DFT results

DFT-PBEsol run on Ge (No. 227), ordered alloy with Se substituting for 1 of 16 Ge atoms, neutral Ge15Se cell of symmetry F-43m, in shear on (111) along [11-2], other stresses relaxed finished: τ_true(γ = 1.4%) = 0.30 GPa, τ_true(γ = 3.5%) = 0.69 GPa, τ_true(γ = 7%) = 1.16 GPa, τ_true(γ = 10.5%) = 1.58 GPa, τ_true(γ = 14%) = 1.97 GPa, τ_true(γ = 17.5%) = 2.33 GPa
r2SCAN with semicore states run on a-Ga₂O₃, O atom (bonded to 3 Ga at 1.83 to 2.01 Å) (the 3rd highest in coupling of 5 such), defect-free, quenched sample 6 (remark: such values missed their lab check; a learned potential made the glass) finished: ¹⁷O C_Q = 5.73 MHz
r2SCAN+rVV10 run on BCl₃ on clean GaSb(110), coverage 0.63 per nm², intact (remark: this method missed its lab check) finished: adsorption energy (negative if bound) = -0.76 eV
rev-vdW-DF2//r2SCAN+rVV10 run on HfO₂(-111) (monoclinic, chlorinated surface, 9.2 Cl/nm²), reaction Hf(SCH3)3* + Cl* → Hf vacancy + HfCl(SCH3)3(g) at a top Hf atom (originally bonded to 4 O and 3 Cl), 1.31 nm² cell (remark: not checked against measurements; includes the strain of a crowded layer; may include a rearrangement of the surface) finished: desorption energy of the volatile etch product = 2.33 eV